## Sc5AlN6 (Cmmm, #65), neutral H_{i}, 24-atom supercell, referenced to the pure elements
r2SCAN+rVV10 results
remark: doubtful: it includes the strain energy of another functional's geometry
formation energy E_f: 1.07 eV

## Ti3Co2Cu (11-20) (P-3m1, #164), 8.4 Å slab
GGA-PBEsol results
electronic DOS in a window of about ±0.2 eV centered on the Fermi energy: 1.091 states/eV per atom
highest spin magnetic moment among all atomic sites: 0.000 μ_B
spin polarization ratio near the Fermi energy: 17.28 %

## InGa5AlAs7 (Cm, #8)
r²SCAN results
cell parameter a: 13.44 Å
unit-cell parameter b: 4.049 Å
unit-cell parameter c: 12.17 Å

## InSb-IV (Cmcm), Ag substituting for In (site 2 of 2), 1 in 12
HSE03 results
electronic DOS in a window of about ±0.4 eV centered on the Fermi energy: 0.328 states/eV per atom

## CaAlSiN3 (P21), neutral Si vacancy, 36-atom cell
r²SCAN results
total magnetization of the cell: 4 μ_B
highest spin magnetic moment among all atomic sites: 0.661 μ_B

## Eu3B2O6 (R-3c, #167), Be_{B}, 1 out of 8
r2SCANh results
calculated widest DOS gap near the Fermi level EF: 1.521 eV
calculated energy gap between occupied and unoccupied states: 0.237 eV
total magnetization of the cell: 83 μ_B
highest spin magnetic moment among all atomic sites: 6.791 μ_B

## YSeF (P63/mmc)
HSE results
calculated band gap Eg: 2.71 eV

## Hf3TaNi2 (1 1 0) (Fmm2, #42), 8.8 Å slab
HSE results
vacuum work function: 3.91 eV